Computed values

1. α-cristobalite SiO2(101) with 4.9 single silanols per nm², etch step (*O)SiF3 + CHF3(g) → *OCHF2 + SiF4(g) (CHF3 breaking the last Si-O back bond; once the site has reacted with 2 HF), 1.63 nm² cell: HSE06-D3(BJ)//r²SCAN+rVV10 with a ωB97M-V cluster correction (remark: not checked against measurements) adsorption energy ΔE_ads of the unreacted species (more negative = more strongly bound) -0.28 eV, ΔE (separated reactants → separated products) 0.04 eV, energy change on forming the adsorbed products from the separated reactants -0.38 eV, desorption energy of the gas-phase product 0.42 eV
2. Si(111):H (one H per top-layer Si), reaction Si-H* + MgCp2 → Si-Mg(C5H5)* + CpH (ligand exchange on a hydrogen-ended surface), 1.15 nm² supercell: RPBE//r²SCAN+rVV10 (remark: not checked against measurements) binding energy of the reactant to the surface (negative if bound) 0.26 eV, ΔE_rxn (separated reactants → separated products) 0.63 eV, pre-desorption reaction energy E_rxn (vs. separated reactants) 0.90 eV, desorption energy of the gas-phase product -0.27 eV
3. Si0.5Ge0.5(100)-(2×1), with one H on each dimer atom, etch step H2O2(g) → H2O (near the surface, with no covalent bond to it) + O (on its neighbour Si and a further Si), with the surface's Si-Si parted (the first reaction of H2O2 near the Ge-Si back bond of (*Si)2(*SiH)GeH), at a site where one Si atom starts bonded to Si at 2.35, Ge at 2.38, Ge at 2.40, Ge at 2.41 Å, 1.22 nm² cell: HSE06-D3(BJ)//r²SCAN+rVV10 (remark: not checked against measurements; one random arrangement of the alloy) adsorption energy E_ads prior to reaction, with negative values for exothermic adsorption -0.27 eV, ΔE_rxn (separated reactants → product) -4.91 eV